- (001) Pb2Fe surface [I4/mcm]: DFT (r2SCAN) specific surface energy 0.51 J/m²
- (001) Zn8RhSi7Sb16 surface [I-4]: DFT-PBEsol specific surface energy 0.57 J/m²
- (106) GaCdAgTe3 surface [I-42d]: DFT (r2SCAN) specific surface energy 0.31 J/m²
- Aurivillius-phase SrBi2Ta2O9 [Cmc21], (111) surface: DFT (r2SCAN) specific surface energy 0.99 J/m²
- (11-1) AuCd11Hg12O24 surface [C2/m]: DFT (r2SCAN) specific surface energy 0.58 J/m²
- (001) Sn5La4Si2 surface [Pmm2]: DFT (r2SCAN) specific surface energy 0.61 J/m²
- (11-1) RuAsTe surface [P21/c]: r²SCAN+rVV10 specific surface energy 1.45 J/m²
- LaRu4Sb12 [Im-3], (100) surface: DFT (r2SCAN) specific surface energy 0.93 J/m²
- (310) TiZr4HfSi4 surface [P4/m]: DFT (r2SCAN) specific surface energy 2.16 J/m²
- (110) RuMo11Si24 surface [P1]: DFT (r2SCAN) specific surface energy 1.81 J/m²
- (312) Th2Ge surface [I4/mcm]: DFT (r2SCAN) specific surface energy 1.36 J/m²
- K8Ag8YBi7Cl40 [P-1], (102) surface: DFT (r2SCAN) specific surface energy 0.12 J/m²
- (10-4) P4Se4 surface [P21/c]: r²SCAN+rVV10 specific surface energy 0.19 J/m²
- (110) Ni12Mn3As surface [Im-3m]: DFT (r2SCAN) specific surface energy 2.14 J/m²
- (10-12) CoSr3N3 surface [P63/m]: DFT (r2SCAN) specific surface energy 0.83 J/m²
- (010) Ga2Mn4Tc3 surface [P-1]: DFT (r2SCAN) specific surface energy 1.90 J/m²
- Lu3CoC4 [Immm], (110) surface: DFT (r2SCAN) specific surface energy 1.66 J/m²
- (011) Na4Ge2Te5 surface [P-1]: r²SCAN+rVV10 specific surface energy 0.34 J/m²
- (211) HgCs2SiTe4 surface [I-42m]: r²SCAN+rVV10 specific surface energy 0.29 J/m²
- (110) Al8Ir2V surface [Immm]: DFT (r2SCAN) specific surface energy 1.73 J/m²
- Co4Ga3Ge [P4/mmm], (104) surface: DFT (r2SCAN) specific surface energy 1.39 J/m²
- (01-12) BiTmO3 surface [R3c]: DFT (r2SCAN) specific surface energy 0.78 J/m²
- Ca8Ta11SbO38 [P2], (111) surface: DFT (r2SCAN) specific surface energy 1.00 J/m²
- TeSe [P1], (100) surface: r²SCAN+rVV10 specific surface energy 0.25 J/m²
- (111) CaLiSb surface [F-43m]: r²SCAN+rVV10 (remark: perhaps lowered by a distortion) specific surface energy 0.61 J/m²
- (0001) Ni6CaSi4 surface [P-6m2], no spin: DFT (r2SCAN) specific surface energy 1.76 J/m²
- CaB2C6 [P6/mmm], (0001) surface: DFT (r2SCAN) specific surface energy 0.84 J/m²
- (100) Ga2Nb4C surface [F-43m]: DFT (r2SCAN) specific surface energy 2.44 J/m²
- (111) InAu2Ca surface [Fm-3m]: r²SCAN+rVV10 specific surface energy 1.05 J/m²
- Li2(BF4)F [I41/amd], (112) surface: DFT (r2SCAN) specific surface energy 0.34 J/m²
- Zr2In3 [P4/m], (100) surface: r²SCAN+rVV10 specific surface energy 1.51 J/m²
- Sr3BiN [Pm-3m], (110) surface: DFT (r2SCAN) specific surface energy 0.74 J/m²